At the r2SCAN-D4//ωB97X-D3(BJ) level, the gas-phase dissociative electron attachment e⁻ + Al(iPr)3 → Al(iPr)2 + iPr⁻ (remark: not checked against measurements) shows a thermodynamic energy threshold E_thr at 0 K of 3.10 eV.
At the harmonic transition-state theory on RPBE//rev-vdW-DF2 level, CH₃I* → CH₃* + I* on N/Ti-terminated TiN(100) (remark: the reactant is unbound in this method, so this means little) shows a log10(k_1/s⁻¹), forward step, T = 200 °C of 9.3, a log10(k_1/s⁻¹), forward step, T = 300 °C of 9.9 and a log10(k_1/s⁻¹), forward step, T = 400 °C of 10.3.